DFT results

Formula; Symmetry; Case; Functional; Remark; Specific surface energy [J m-2]
BaLa2S4; I-42d; (110) surface; r²SCAN; -; 0.71
orthorhombic magnesium silicon nitride; -; (110) face; r²SCAN+rVV10; -; 2.34
half-Heusler ZrCoSb; -; (100) face, no spin; r²SCAN; -; 2.02
NaSrBr3 (sodium strontium bromide); R-3, No. 148; (0001) face; r²SCAN+rVV10; -; 0.16
Zr2MnFe3 intermetallic; P63/mmc, No. 194; (21-30) face; r²SCAN; -; 2.37
Ag2F5; P-1; (1-11) surface; r²SCAN; may be polar; 0.40
Na2SiP2; Ibam; (110) surface; r²SCAN+rVV10; -; 0.54
ZnBeTe2 (zinc beryllium telluride); P-4m2, No. 115; (112) face; r²SCAN+rVV10; -; 0.49